DFT results

Formula  Symmetry  System  Method  Remark  Result
Ba2LaAg5S6  C2/m  -1.2% biaxial strain in the (001) plane  DFT (PBEsol)  -  hole eff. mass (directional harmonic avg.) 0.735 mₑ; E_strain 2.287 meV atom⁻¹; average in-plane stress (tensile positive) -1.303 GPa
WS2  -  2D sheet  DFT (r2SCAN)  doubtful  hole eff. mass (directional harmonic avg.) 2.302 mₑ
alpha-quartz SiO2  -  (0001)-plane biaxial strain: +1.2%  PBEsol+D3(BJ)  doubtful  hole eff. mass (directional harmonic avg.) 3.241 mₑ
LaLuSc2O6  R32  -  DFT-LDA  -  hole eff. mass (directional harmonic avg.) 0.795 mₑ
Bi3SbS3Te3  R3m  uniaxially strained by -1% along [1-100]  PBE+D3(BJ)  -  hole eff. mass (directional harmonic avg.) 0.288 mₑ; E_strain 0.538 meV atom⁻¹; σ_uniaxial (tensile > 0) -0.581 GPa
ScMg2Se3F  P-6m2  -  DFT (PBEsol)  -  hole eff. mass (directional harmonic avg.) 0.497 mₑ
K2Li8TaNbO10  P1  -  DFT-LDA  doubtful  hole eff. mass (directional harmonic avg.) 2.123 mₑ
Li4GeCO6  C2  under 8 GPa pressure  mBJ  -  hole eff. mass (directional harmonic avg.) 2.078 mₑ